Computed values

RPBE gives the (001) facet of monoclinic lanthanum telluride (La₅Te₇) (C2/m) (remark: on the first side of (001), O next to La, H to La and Te) a barrier to splitting gaseous H2O in RPBE of 0.23 eV, a barrier to splitting adsorbed H2O in RPBE of 0.94 eV, a transition-state energy for splitting H2O in RPBE of 0.235 eV and an energy of H2O's fragments side by side in RPBE of -0.13 eV.

RPBE gives the (01-18) rhombohedral intermetallic Ti₃MnCo₄ surface (R-3m) (remark: on (01−18), with the saddle 0.28 eV below the gas) a barrier to splitting gaseous H2O in RPBE of 0.00 eV.

RPBE predicts that the (001) tetragonal Y₄AsSe₃ surface (I4/mmm) (remark: on the Y2AsSe side of (001), O next to Y, H to As and Y) has a barrier to splitting gaseous H2O in RPBE of 0.22 eV, a barrier to splitting adsorbed H2O in RPBE of 0.71 eV and a transition-state energy for splitting H2O in RPBE of 0.22 eV.

RPBE predicts that the (10-11) AlB2-type TaB₂ surface (remark: on (10−11), O next to Ta, H to B and Ta) has a barrier to splitting gaseous H2O in RPBE of 0.28 eV, a barrier to splitting adsorbed H2O in RPBE of 0.70 eV, a transition-state energy for splitting H2O in RPBE of 0.28 eV and an energy of H2O's fragments side by side in RPBE of -0.45 eV.

RPBE predicts that the (111) tetragonal intermetallic MgHfIn₂ surface (P4/mmm) (remark: on (111), next to Hf) has a barrier to splitting gaseous H2O in RPBE of 0.09 eV, a barrier to splitting adsorbed H2O in RPBE of 0.55 eV and a transition-state energy for splitting H2O in RPBE of 0.09 eV.

RPBE predicts that the (112) surface of Pt6AlSn (P4/mmm) (remark: on (112), nearest to Al and Pt) has a barrier to splitting gaseous H2O in RPBE of 0.28 eV, a barrier to splitting adsorbed H2O in RPBE of 0.53 eV, a transition-state energy for splitting H2O in RPBE of 0.28 eV and an energy of H2O's fragments side by side in RPBE of -0.24 eV.

RPBE predicts that the (110) tetragonal intermetallic Fe₈Co surface (I4/mmm) (remark: on the Fe side of (110), next to Fe) has a barrier to splitting gaseous H2O in RPBE of 0.52 eV, a transition-state energy for splitting H2O in RPBE of 0.519 eV and an energy of H2O's fragments side by side in RPBE of -1.16 eV.

RPBE gives the (110) surface of Heusler Co2MnGa (Fm-3m) (remark: on (110), O next to Mn, H to Co and Mn) a barrier to splitting gaseous H2O in RPBE of 0.37 eV, a barrier to splitting adsorbed H2O in RPBE of 0.57 eV and a transition-state energy for splitting H2O in RPBE of 0.373 eV.

RPBE predicts that the (001) tetragonal intermetallic YAgBi₂ surface (P4/nmm) (remark: on the Y side of (001), O next to Y, H to Bi and Y) has a barrier to splitting gaseous H2O in RPBE of 0.24 eV, a barrier to splitting adsorbed H2O in RPBE of 0.84 eV, a transition-state energy for splitting H2O in RPBE of 0.24 eV and an energy of H2O's fragments side by side in RPBE of -0.35 eV.

RPBE gives the (51-1) facet of monoclinic iron aluminum silicide (Fe₈Al₂Si) (C2/m) (remark: on (51−1), next to Fe) a barrier to splitting gaseous H2O in RPBE of 0.44 eV, a barrier to splitting adsorbed H2O in RPBE of 0.67 eV, a transition-state energy for splitting H2O in RPBE of 0.44 eV and an energy of H2O's fragments side by side in RPBE of -1.16 eV.

RPBE predicts that the (010) facet of orthorhombic lanthanum iridium germanide (La₂Ir₃Ge₅) (Ibam) (remark: on (010), O next to La, H to Ir and La) has a barrier to splitting gaseous H2O in RPBE of 0.03 eV, a barrier to splitting adsorbed H2O in RPBE of 0.57 eV, a transition-state energy for splitting H2O in RPBE of 0.032 eV and an energy of H2O's fragments side by side in RPBE of -0.73 eV.

RPBE predicts that the (111) surface of beta-ZrSi (Cmcm) (remark: on (111), O next to Zr, H to Si and Zr) has a barrier to splitting gaseous H2O in RPBE of 0.00 eV, a barrier to splitting adsorbed H2O in RPBE of 0.56 eV, a transition-state energy for splitting H2O in RPBE of 0.00 eV and an energy of H2O's fragments side by side in RPBE of -0.88 eV.

RPBE gives the (110) surface of Heusler Co2FeGe (Fm-3m) (remark: on (110), O next to Fe, H to Co) a barrier to splitting gaseous H2O in RPBE of 0.57 eV, a barrier to splitting adsorbed H2O in RPBE of 0.76 eV and a transition-state energy for splitting H2O in RPBE of 0.57 eV.

RPBE predicts that the (112) surface of TaGa3 (I4/mmm) (remark: on (112), O next to Ta, H to Ga and Ta) has a barrier to splitting gaseous H2O in RPBE of 0.36 eV, a barrier to splitting adsorbed H2O in RPBE of 0.73 eV and a transition-state energy for splitting H2O in RPBE of 0.36 eV.

RPBE predicts that the (01-12) facet of trigonal yttrium zirconium nitride (YZr₂N₃) (P-3m1) (remark: on (01−12), with the saddle 0.35 eV below the gas) has a barrier to splitting gaseous H2O in RPBE of 0.00 eV.

RPBE predicts that the (0001) hexagonal intermetallic Co₃Ni surface (P6₃/mmc) (remark: on (0001), O next to Co, H to Co and Ni) has a barrier to splitting gaseous H2O in RPBE of 0.89 eV, a transition-state energy for splitting H2O in RPBE of 0.888 eV and an energy of H2O's fragments side by side in RPBE of -0.19 eV.

RPBE predicts that the (001) facet of tetragonal zirconium molybdenum nitride (ZrMoN) (P4/nmm) (remark: on (001), O next to Zr, H to N and Zr) has a barrier to splitting gaseous H2O in RPBE of 0.07 eV, a barrier to splitting adsorbed H2O in RPBE of 0.38 eV and a transition-state energy for splitting H2O in RPBE of 0.07 eV.

RPBE predicts that the (001) surface of Nb2Se (C2/m) (remark: on (001), next to Nb) has a barrier to splitting gaseous H2O in RPBE of 0.78 eV, a barrier to splitting adsorbed H2O in RPBE of 1.08 eV, a transition-state energy for splitting H2O in RPBE of 0.778 eV and an energy of H2O's fragments side by side in RPBE of -0.30 eV.

RPBE gives the (110) facet of tetragonal scandium zirconium nitride (ScZrN₂) (P4/mmm) (remark: on (110), with the saddle 0.14 eV below the gas) a barrier to splitting gaseous H2O in RPBE of 0.00 eV.

RPBE gives the (10-10) surface of InTi3N2 (P63/mmc) (remark: on (10−10), next to Ti) a barrier to splitting gaseous H2O in RPBE of 0.01 eV, a barrier to splitting adsorbed H2O in RPBE of 0.49 eV, a transition-state energy for splitting H2O in RPBE of 0.01 eV and an energy of H2O's fragments side by side in RPBE of -1.31 eV.

RPBE predicts that the (110) surface of Fe3Co4 (I4/mmm) (remark: on (110), O next to Fe, H to Co and Fe) has a barrier to splitting gaseous H2O in RPBE of 0.59 eV, a barrier to splitting adsorbed H2O in RPBE of 0.81 eV and a transition-state energy for splitting H2O in RPBE of 0.59 eV.

RPBE predicts that the (111) facet of orthorhombic tantalum molybdenum boride (TaMoB₂) (Amm2) (remark: on the TaB side of (111), with the saddle 0.22 eV below the gas) has a barrier to splitting gaseous H2O in RPBE of 0.00 eV.

RPBE gives the (10-11) trigonal Ti₄In₂ON surface (P-3m1) (remark: on (10−11), with the saddle 0.20 eV below the gas) a barrier to splitting gaseous H2O in RPBE of 0.00 eV.